With mBJ, we obtain for InBN2 in R3m, #160 an average electron effective mass of 0.26 m₀.
Calculations on Mg2CdZnO4 in P4mm, #99 with RPBE yield an average electron effective mass of 0.23 m₀.
With LDA, we obtain for Mg2HfPbO6 in Amm2 an average electron effective mass of 0.41 m₀.
Calculations on ordered W0.5Mo0.5S2 in P-6m2, #187 (-1.2% biaxial strain parallel to (0001)) with GFN1-xTB (tight binding) (remark: doubtful: it relaxed to a cell whose proportions differ from the given one's by over 8%) yield an average electron effective mass of 0.93 m₀.
With GGA-PBE, we obtain for TiSiC2 in P3m1 (remark: doubtful) an average electron effective mass of 0.27 m₀.
Calculations on Cd2HgF6 in P-3m1, #164 (-1.5% biaxial strain parallel to (0001)) with GGA-PBEsol yield an average electron effective mass of 0.38 m₀.
With GLLB-SC, we obtain for GaAl2N3 in P63mc, #186 ([1-100], [0001] shear strain component = +1.8%) an average electron effective mass of 0.27 m₀.
Calculations on Zn2As2O7 (zinc pyroarsenate) in C2/m, #12 (+2% biaxial strain parallel to (010)) with GGA-PBEsol yield an average electron effective mass of 0.27 m₀.
With r²SCAN, we obtain for GeSn2N4 in Pm an average electron effective mass of 0.16 m₀.
With vdW-DF-C09, we obtain for CuBiO2 in Immm, #71 (-1.5% biaxial strain parallel to (010)) an average electron effective mass of 0.33 m₀.
With GGA-PBEsol, we obtain for Cd4Te3Se in P-43m an average electron effective mass of 0.05 m₀.
With GGA-PBEsol, we obtain for cubic perovskite barium stannate an average electron effective mass of 0.16 m₀. In experiments on BaSnO3 (cubic perovskite, Pm-3m), the electron mass is 0.19 m_e (film, 1.6e+19 carriers per cm³, n-type, at or below this carrier density).
With RPBE, we obtain for ordered AlP0.5As0.5 in R3m, #160 an average electron effective mass of 0.33 m₀.
With GGA-PBEsol, we obtain for Mg2Cd4SeTe5 in Pmm2, #25 an average electron effective mass of 0.10 m₀.
Calculations on ordered In0.25Al0.75N in P3m1, #156 with GGA-PBEsol yield an average electron effective mass of 0.25 m₀.
With optB88-vdW, we obtain for KH2PO3S in Cm (+0.5% biaxial strain in the (010) plane) an average electron effective mass of 0.46 m₀.
Calculations on ZrSiC2 in R3m, #160 with GGA-PBE yield an average electron effective mass of 0.49 m₀.
With GGA-PBE, we obtain for Cu2ZnTiSe4 in I-42m, #121 an average electron effective mass of 1.15 m₀.
Calculations on ordered Mg0.25Zn0.75O in P3m1, #156 ([1-100] axis strained uniaxially by +1.6%) with LDA yield an average electron effective mass of 0.21 m₀.
With GGA-PBEsol, we obtain for a freestanding sheet of MoO3 (molybdenum(VI) oxide) (strained +0.75% along both in-plane axes) an average electron effective mass of 0.63 m₀.
With WC, we obtain for TiSi2O6 in C2, #5 (remark: doubtful) an average electron effective mass of 4.95 m₀.
With vdW-DF-cx, we obtain for GeBi4Te7 in P-3m1, #164 an average electron effective mass of 0.11 m₀. In experiments on it, the electron mass is 0.27 m_e (conductivity mass, strongly degenerate n-type, reflectivity).
With GGA-PBEsol, we obtain for SnTeO4 in Cmmm, #65 an average electron effective mass of 0.44 m₀.
With LDA (VWN), we obtain for ordered ZnSe0.5Te0.5 in P3m1, #156 an average electron effective mass of 0.07 m₀.